vdW-DF-cx run on CaN₂Cl₂ in C2/m, biaxially strained by +1.6% in the (001) plane finished: energy relative to the unstrained cell = 1.389 meV/atom, mean in-plane stress, positive in tension = 0.558 GPa
DFT-r2SCAN run on T′-phase lanthanum cuprate, biaxially strained by +3% in the (110) plane finished: density of states within about 0.2 eV of the Fermi level = 0.109 states/eV per atom, energy relative to the unstrained cell = 22.29 meV/atom, mean in-plane stress, positive in tension = 7.945 GPa
DFT-r2SCAN run on Cs₂PbZn₂S₄ in C2/m finished: calculated band gap = 1.90 eV
evGW@r²SCAN run on BaSrScNbO₆ in Cm, biaxially strained by +1% in the (001) plane finished: calculated band gap = 5.22 eV
HSEsol+SOC run on ZrIrCu in Cmcm finished: calculated band gap = 0.00 eV
PET-OMat-S+D3(BJ) (machine-learned potential) run on ordered ZnS₀.₄Se₀.₂Te₀.₄ in I-4m2 finished: bulk modulus = 60 GPa
DFT-PBEsol run on SrZn2GaSi in I4mm finished: energy of formation = -0.38 eV/atom
PBEsol on HSE06 bands + spin-orbit coupling run on ordered Mg₀.₇₅Hg₀.₂₅O in Cmmm finished: electron mobility at 300 K (mean over directions) = 202.3 cm²/(V s)
DFT (LDA) run on In2Al2NAs3 in Cm finished: energy of formation = -0.29 eV/atom
DFT (LDA) run on defect zinc-blende Si₃P₄ (remark: doubtful: the gap is so narrow that the bands may be crossed or inverted) finished: calculated smallest direct gap = 0.340 eV
HSE03 run on RbNa₄AuP₂ in R-3m finished: mean electron mass = 0.52 m_e
PET-OMat-S (machine-learned potential) run on YPd2Al3 in P6/mmm, +1.5% biaxial strain in the (10-10) plane (remark: without LO-TO splitting) finished: top optical phonon = 430 cm-1